Mo2Si5C7 (R3m), +2% biaxial strain in the (0001) plane by GGA-PBEsol => V/N 11 Å³ per atom
SnHgSTe (R3m) by GGA-PBEsol (remark: doubtful: the gap is so narrow that the bands may be crossed or inverted) => theoretical band gap 0.1 eV
SiGe (R-3m), -1% biaxial strain in the (0001) plane by Tersoff (force field) => lowest zone-centre optic mode frequency (negative when imaginary) 127.8 1/cm
alpha-HFeO$_{2}$ by GGA-PBE (remark: not the ground state) => largest single-site spin moment (m$_{max}$) 3.566 μ_B [measured: ordered moment 4 μB (α (goethite), for Fe)]